formula  space group  theory  result
Fe2InI6Cl2  P1  r²SCAN+U+rVV10 shifted to the HSE06 gap  index of refraction at 589 nm almost perpendicular to the ab-plane 2.42; n(589 nm) at 48° from the b axis 2.60; refractive index at 589 nm in a direction 19° from the a axis 2.74
AuZnF6  P2_1/c  r²SCAN shifted to the HSE06 gap  RI at 589 nm (7° from the c axis) 2.08; refractive index at 589 nm in a direction 41° from the a axis 2.16; n(589 nm) at 13° from the b axis 2.21
C8H9N3O2  P-1  r²SCAN+rVV10 shifted to the HSE06 gap  refractive index at 589 nm in a direction 28° from the a axis 1.52; index of refraction at 589 nm almost perpendicular to the ab-plane 1.89; n(589 nm) at 17° from the b axis 2.05
NH4KI2  I4_1/amd  r²SCAN shifted to the HSE06 gap + SOC  refractive index at 589 nm (E ⊥ c) 1.76; refractive index along the c axis at 589 nm 1.75